Calculated properties

When Cl substituting for Br in CuGaBr4 in I-4, tetragonal (1 of 20 replaced) is calculated with r2SCAN+rVV10, the calculated maximum bandgap in the neighbourhood of the Fermi energy is 2.140 eV and the calculated E_gap (HOMO-LUMO) is 2.140 eV.
We ran evGW@r2SCAN on Ba2LaFeO6 in Fm-3m and found that its calculated maximum bandgap in the neighbourhood of the Fermi energy is 2.472 eV and its calculated E_gap (HOMO-LUMO) is 2.472 eV.
We ran HSE06 on CsAlCl4 in Pnma, orthorhombic and found that its calculated maximum bandgap in the neighbourhood of the Fermi energy is 6.815 eV and its calculated E_gap (HOMO-LUMO) is 6.815 eV.
We ran HSE06 on Ag substituting for Pd (site 3 of 3) in FePd3 in C2/m, monoclinic (1 of 24 replaced) (remark: doubtful: it includes the strain energy of another functional's geometry) and found that its substitution energy is 0.46 eV.
We ran PBEsol on the (110) face of Nb2CrRu in P4/mmm, tetragonal (8.7 Å thick film) and found that its density of states within about 0.2 eV of the Fermi energy is 1.156 states/eV per atom.
We ran Stillinger-Weber (force field) on Cd3Zn2SeTe4 in I-4m2, tetragonal and found that its volume per atom is 30.4 Å^3/atom.
We ran OFR2 on Zn substituting for Ni in Ni4CuIn in F-43m, cubic (1 of 16 replaced) (remark: not the ground state; doubtful) and found that its density of states within about 0.4 eV of the Fermi energy is 0.990 states/eV per atom.
When a free-standing 2D crystal of Na2ZrCl6 in R-3, rhombohedral (1L) is calculated with r2SCAN+D3(BJ), the ionization potential is 8.56 eV.
When a neutral As-on-Ga antisite (next to 2 As and 2 Sb) in Ga2Al6As5Sb3 in Cm (32-atom cell) is calculated with HSEsol, the calculated E_gap (HOMO-LUMO) is 0.208 eV, the total magnetic moment per cell is 0.001 μB and the highest spin moment of any atom is 0.000 μB.
When Nb substituting for Pd in A15 V3Pd (1 of 8 replaced) is calculated with r2SCAN, the cell length a is 4.796 Å, the mean distance between the dopant and its 12 nearest neighbours is 2.697 Å and the relative change in mean atomic volume is 0.926 %.
When the (100) face of Ir2Rh in I4/mmm, tetragonal (4.0 Å thick film) is calculated with PBEsol, the γ_surf is 3.15 J/m2.
When Mn substituting for Ru in Mg2RuH4 in Cmcm, orthorhombic (1 of 8 replaced) is calculated with PBEsol+DMFT, the highest long-lived on-site d-electron moment in the paramagnetic (PM) phase is 1.105 μB and the largest instantaneous d-shell magnetic moment is 1.760 μB.
When Sr4SiGeO8 in Pc, monoclinic is calculated with sX-LDA (remark: doubtful: it includes the strain energy of another functional's geometry), the energy relative to the composition-weighted average of Sr2SiO4 and Sr2GeO4 in their P21/c forms is 4.809 meV/atom.
We ran HISS on the (110) face of Mg4Ag5Bi in P4/mmm, tetragonal (4.8 Å thick film) (remark: doubtful) and found that its density of states within about 0.2 eV of the Fermi energy is 0.341 states/eV per atom.
When InAl2As2Sb in P3m1, trigonal is calculated with HSE06, the calculated E_gap (HOMO-LUMO) is 0.100 eV.
We ran AM05 on Ba3SrO4 in Amm2 and found that its conduction-band effective mass is 0.44 m0.
When a free-standing 2D crystal of Ag2CrBr6 in R-3, rhombohedral (2-layer stack) is calculated with MGGAC, the net spin moment is 0.22 μB per atom.
We ran PBEsol on a neutral O interstitial in Nb15In in Pm-3m, cubic (32-atom host supercell, In-rich regime) and found that its ΔEf is -3.48 eV.
When the (110) face of NiCu2Zn3 in P4/mmm, tetragonal (7.6 Å thick film) is calculated with PBEsol, the density of states within about 0.2 eV of the Fermi energy is 0.433 states/eV per atom.
We ran r2SCAN+SOC on the (110) surface of TiRu2Si in Fm-3m (6.3 Å film) and found that its density of states within about 0.2 eV of the Fermi energy is 0.572 states/eV per atom.
When the (100) surface of SrLaNiO4 in I4mm (5.7 Å film) is calculated with HSE12, the highest spin moment of any atom is 1.473 μB.
When Zr2V2CuAg3Ga8 in Fmm2, orthorhombic is calculated with r2SCAN+D3(BJ)-ATM (remark: doubtful: the cells may be in different spin or electronic states, so their differences needn't come from the stated change), the density of states within about 0.4 eV of the Fermi energy is 0.551 states/eV per atom.
We ran PBEsol on the (110) face of FePt4Pd in P4/mmm, tetragonal (7.7 Å thick film) and found that its density of states within about 0.2 eV of the Fermi energy is 1.305 states/eV per atom, its electron spin polarization in an energy window around EF is -2.99 % and its highest spin moment of any atom is 3.208 μB.
We ran LDA on the (11-20) surface of NaCd4As3 in R-3m (8.9 Å film) and found that its vacuum work function is 4.52 eV.